1. ZrCl4 adsorbed on bare bixbyite-structured In2O3(111), coverage 0.56 per nm², reacted: split into ZrCl3 (on In and O) and Cl (on In), 1 Zr-Cl bond opened: r²SCAN+rVV10 (remark: not checked against measurements; other products may be lower) adsorption energy with surface reaction, referenced to the gas-phase molecule (exothermic negative) -3.57 eV
2. Cu (No. 225), atomic N adsorbate on the (100)-oriented surface, unreconstructed vicinal (9 -1 1) face with terraces 11.4 Å across, ledges along [011] decorated with one N per 7.6 Å, each binding to 2 Cu in the edge row and 1 Cu at the foot of the ledge: GGA-PBEsol (remark: not checked against measurements; on a coarse k-mesh; may be a saddle) energy relative to the most stable step site 0.89 eV
3. underdense amorphous InGaZnO4 of density 4.75 g/cm³, Ga atom (bonded to 4 O; 3.53 Å from the defect) at an O vacancy holding one H (charge +1; as H on metal; the missing O was bonded to 1 In, 2 Ga and 1 Zn; nearest metals Ga at 1.9 Å, Ga at 2.2 Å, In at 2.3 Å, Zn at 2.5 Å and Ga at 3.0 Å): r²SCAN (remark: not checked against measurements; a learned potential made the glass; without the cell's charged background, about 0.2 eV higher per unit of positive charge; with the core hole its sign may differ) initial-state chemical shift of the Ga 1s binding energy from its mean in the defect-free film -0.01 eV, Ga 1s binding energy shift without final-state effects, relative to the same atom in the absence of the defect 0.09 eV
4. initially bare TiN(100), then modified (N replaced by O: 8.4 per nm²), recoil ejection of Ti from the surface, kick along the outward normal to the Ti atom, which has 2 Ti-N and 3 Ti-O bonds to the surface and lies 0.36 Å below the highest atom, 0.71 nm² cell at 0 K, one trajectory after a recoil of 6.922 eV: r²SCAN molecular dynamics local magnetic moment in the atomic spheres of the Ti at 111.95 fs 2.44 Bohr magnetons, local magnetic moment in the atomic spheres of the Ti at 142.83 fs 2.49 Bohr magnetons
5. unsupported 4-cation-layer slab model of the rutile (P42/mnm) TiO2 (110) surface, biaxial strain ε = -2%, bare surfaces: HSE06 on r²SCAN+rVV10 geometries (remark: this method missed its lab check; the k-mesh can miss a band edge) IP (bulk VBM, average of both sides) 8.41 eV
6. adsorbate-free Ru(0001), surface Ru atom (bonded to 9 Ru, and to Cl of the adsorbate; level with the adsorbate-free surface's top heavy atom; one of 3 alike) beside reacted SiHCl3 (split into Cl2Si (on Ru), H (on Ru) and Cl (on Ru)), at a coverage of 0.99/nm²: r²SCAN on r²SCAN+rVV10 geometries (remark: other products may be lower) Bader effective charge of ruthenium in the ground state 0.08 e, Bader charge of Ru with the core hole (hole charge included) -0.20 e
7. gaseous AlMe2Et, name: ethyldimethylaluminium: PBE0-D3(BJ)//ωB97X-D3(BJ) IE_v 9.00 eV, ionization energy (adiabatic) 8.17 eV
8. Ni(C2H5)Cl adsorbed on NiAl(110) exposing both Al and Ni atoms: r²SCAN+rVV10//rev-vdW-DF2 (remark: the same calculation in rev-vdW-DF2 missed its lab check) formation energy relative to Ni(s), CH4(g), HCl(g) and H2(g) 0.61 eV
9. bare (001)-oriented monoclinic HfO2 surface, ordered monolayer of the phosphonic acid C2H7O3P (R-PO(OH)2 → RPO3H* + H*, R = ethyl, H* on a surface anion), 3.79 molecules per square nanometre, with 1 in the computational cell: BEEF-vdW on rev-vdW-DF2 geometries (remark: not checked against measurements) energy of reaction per attached molecule starting from the unfunctionalised substrate and the gas (negative if downhill) -2.68 eV
10. antipolar orthorhombic (Pbca) HfO2 with Zr on 50% of the cation sites, with the dopants filling adjacent cation planes in turn, normal to the polar phase's a axis, Hf16Zr16O64 cell at its equilibrium lattice parameters: r²SCAN+rVV10 (remark: not checked against measurements) energy referenced to the polar Pca21 structure -17.1 meV per formula unit
11. a C dangling bond (backed by three Si, a C adatom over a second-layer C) near the interface of SiO2 on the polar faces of 4H-SiC, 0.5 Å into the amorphous SiO2 from interface 1, the Si face, (0001), of 4H-SiC against SiO2, total charge 0, reaction: C• + H2 → C-H + H: HSE (remark: one path at one site in one model; the released atom ends up bonded, not free; this method missed its lab check) E_IS relative to neutral DB + H2(g) 0.11 eV, transition-state energy, E_TS, with the bare neutral dangling bond and H2 in the gas phase as the energy zero 0.65 eV, energy of the final state with respect to the neutral dangling bond plus free H2 -2.07 eV, ΔE of reaction, isolated reactants to isolated products -0.12 eV
12. gas-phase dissociation Se(NHMe)2 → Se(NHMe) + NHMe: PBE0-D3(BJ)//ωB97X-D3(BJ) (remark: not checked against measurements) bond dissociation energy at 0 K 2.01 eV